With WC, we obtain for Cu(i)^0 in SiGe5N8 in #6 (supercell size: 28 atoms, reference: pure elements) (remark: doubtful: it includes the strain energy of another functional's geometry) a formation energy E_f of 3.16 eV.
With SevenNet-l3i5 (machine-learned potential), we obtain for As(In)^0 in wurtzite InAs (As-rich limit, 36-atom supercell) a formation energy E_f of 0.73 eV.
With rev-vdW-DF2, we obtain for Bi substituting for Mo in TiMoS2Te2 in P-6m2 (11.1% Bi) a density of states N(E) averaged over approximately E_F ± 0.4 eV of 0.581 states/eV per atom.
Calculations on MoAsP in Cm with LAK (remark: doubtful: it includes the strain energy of another functional's geometry) yield a mixing energy relative to MoP2 and MoAs2 in the C2/m structure of 25.09 meV/atom.
Calculations on SiGe in #51 with SCAN yield a calculated VBM–CBM gap of 0.46 eV. As measured, Si0.5Ge0.5 (alloy, amorphous) has an optical gap of 1.45 eV (film, hydrogenated a-Si,Ge:H, about 50 at.% Ge, glow discharge, Tauc plot).
Calculations on the (11-20) Zn3SeTe2 surface in #156 (8.5 Å slab) with Stillinger-Weber (force field) yield a surface formation energy of 0.75 J/m^2.
With DFT (PBE), we obtain for Vac(Zn)^0 (site 1 of 2) in HgZn2S3 in #186 (supercell size: 36 atoms, reference: pure elements) a formation energy E_f of 3.68 eV.
Calculations on Vac(Cd)^0 (site 2 of 2) in Cd6ZnS7 in #146 (simulation box of 28 atoms) with PBEsol0 (remark: doubtful: the cells may be in different spin or electronic states, so their differences needn't come from the stated change) yield a calculated widest band gap in the vicinity of the Fermi level of 1.826 eV, a calculated HOMO-LUMO gap of 0.863 eV, a M_tot per cell of 2 μ_B and a largest single-site spin moment (m_max) of 0.198 μ_B.
With PBE+D3(BJ), we obtain for a free-standing 2D crystal of Sb2SeTe2 in #160 (1 layer thick) (remark: doubtful) an ionization energy of 5.41 eV.
With DFT (PBEsol), we obtain for the (11-20) MgSiN2 surface in #156 (7.7 Å slab) an ionization energy of 4.80 eV.
Calculations on Vac(Cl)^0 (site 3 of 3) in K3Mn2Cl7 in #139 (simulation box of 24 atoms) with DFT (PBE) yield a calculated widest band gap in the vicinity of the Fermi level of 1.154 eV and a calculated HOMO-LUMO gap of 0.000 eV.
With HSE06@PBE, we obtain for a free-standing 2D crystal of SnGeBi4Te8 in #12 (2-layer slab) a calculated VBM–CBM gap of 0.95 eV.